Calculated properties

## SnSi3O8 in Cmmm, -1.2% uniaxial strain along [100]
GGA-PBEsol results
lowest optical phonon frequency at Γ (imaginary shown as negative): 172.5 1/cm
average high-frequency dielectric constant: 3.748
mean long-wavelength refractive index: 1.936

## A-type Y2O3 in P-3m1
GGA-PBEsol results
lowest optical phonon frequency at Γ (imaginary shown as negative): 140.1 1/cm

## Ca3ZnCu2O6 in P2/m
SevenNet-0 (machine-learned potential) results
lowest optical phonon frequency at Γ (imaginary shown as negative): 30.59 1/cm

## Ga3AlN4 in P3m1
r²SCAN results
lowest optical phonon frequency at Γ (imaginary shown as negative): 107.4 1/cm

## HfZrSnS6 in P3m1
PET-OMat-S+D3(BJ) (machine-learned potential) results
lowest optical phonon frequency at Γ (imaginary shown as negative): 24.53 1/cm

## InGaN2 in Pmc2_1, +1.5% uniaxial strain along [010], other dimensions held
GFN1-xTB (tight binding) results
lowest optical phonon frequency at Γ (imaginary shown as negative): 68.98 1/cm

## CaSrGe2O6 in P4/mmm
SevenNet-0 (machine-learned potential) results
lowest optical phonon frequency at Γ (imaginary shown as negative): 55.03 1/cm

## CaCdF4 in P4/mmm, +1.6% biaxial strain in the (100) plane, other dimensions held
LDA results
remark: doubtful
lowest optical phonon frequency at Γ (imaginary shown as negative): 127.8 1/cm